Calculations on the (10-11) surface of Ir3S8 (R-3) (ending in S over S and 2 Ir and, on the other side, ending in 2 S over Ir) with r²SCAN yield an average surface energy of 0.94 J/m2 and a mean direction-averaged surface stress (tensile positive) of 2.1 N/m.